Calculated properties

monoclinic La(SeO3)2 (P2_1/c) by r2SCAN => DOS effective mass md* of the conduction band 11 m_0, effective density of states at the conduction band edge at 300 K 8.8e+20 cm⁻³, spacing of the two lowest conduction bands in the spin channel of the CBM 0.00 eV, effective mass of holes 6.2 m_0, hole DOS effective mass 7.2 m_0, effective density of states for holes at T = 300 K 4.8e+20 cm⁻³
monoclinic TiPd8In2 (C2/m) by r2SCAN => color coordinate L* 85, CIE a* -1, b* value 4, CIELAB chroma C* 4
monoclinic La2B2C3 (C2/m) by r2SCAN => calculated VBM–CBM gap 0.08 eV
orthorhombic MgTi5Ir6 (Immm) by r2SCAN => free-carrier plasma energy without interband screening 4.42 eV, lowest of the three principal unscreened plasma energies 3.01 eV, lowest bulk plasmon energy 13.42 eV, solar absorptivity of the opaque material 43 %, light transmittance τv of a 10 nm layer 14 %, hyperbolic spectral bandwidth Δ(ħω) 0.28 eV